Calculated properties

Compound & System & Method & Remark & Result \\
\hline
lutetium-doped tetragonal ZrO₂ (space group P42/nmc) with Lu on 6.25% of its cation sites and compensating vacancies on 1.56% of its O sites & film constrained in plane to the (111) net of the polar phase, biaxially strained by +2%, own lowest-energy orientation, alloy modeled by one Zr₃₀Lu₂O₆₃ SQS & DFT-PBEsol & not checked against measurements; the tetragonal cell has distorted in this method & calculated band gap (counting any defect levels) 3.97 eV \\
AlN, layered hexagonal, buckling suppressed by constraint, cation-site dopants Ca (8.33%) and Ti (8.33%) & on a wurtzite-phase (0001) template at -1% epitaxial strain, single quasirandom Al₄₀Ca₄Ti₄N₄₈ supercell & HSE06 on r²SCAN+rVV10 geometries & this method missed its lab check & calculated band gap (counting any defect levels) 2.18 eV \\
substoichiometric polar Pca2_1 ZrO₂ with uncompensated oxygen vacancies occupying 1.56% of the O sublattice & clamping: polar-phase (111) plane at +2% biaxial strain, orientation: lowest in energy for this phase, cell: Zr₃₂O₆₃ & DFT (r2SCAN) & not checked against measurements & calculated band gap (counting any defect levels) 1.56 eV \\
(La, Al) co-substituted perovskite BaTiO₃ (6 La on Ba sites and 6 Al on Ti sites per 8 formula units) & one quasi-random cell, stress-free, space group Ama2 & HSE06 on r²SCAN+rVV10 geometries & not checked against measurements & calculated band gap 4.18 eV \\